Calculated properties

substitutional nitrogen (N_O) near the interface in an amorphous Al₂O₃-on-InGaZn₄O₇ stack, both layers amorphous, layer: amorphous Al₂O₃, distance from interface 1: 5.2 Å, bonded atoms: 3 Al
functional: TASK
remark: one site in one model; the same calculation in HSE06 missed its lab check
transition level above valence band of amorphous InGaZn4O7 (+1/-1): 1.07 eV

N on O's site near the interface of amorphous HfO2 on amorphous InGaZn4O7, 2.9 Å into the amorphous InGaZn4O7 from interface 2, at a site bonded to 1 Ga + 3 Zn
functional: r2SCAN
remark: one site in one model; one charge is only metastable; the glass itself may hold the carrier; includes a wider rearrangement of the stack; not converged with the cell's size; its depth differs with its charge; the same calculation in HSE06 missed its lab check
transition level above valence band of amorphous InGaZn4O7 (+3/+2): 1.44 eV